When NbAg2 [P6/mmm] (at 12 GPa) is calculated with MS0, the average DOS within approximately ±0.2 eV of the Fermi level is 0.264 states/eV per atom and the ⟨vF⟩ is 6.080 10⁵ m/s.

When Sr2CP2ClBr [Cm] is calculated with LDA, the computed direct band gap is 1.417 eV.

When Li2Na2STe [P4mm] is calculated with r2SCAN, the volume per atom is 22.8 Å³ per atom.

When LiSr2PO [P4/mmm] is calculated with PBEsol (remark: without LO-TO splitting), the top zone-centre optical mode is 397 cm⁻¹.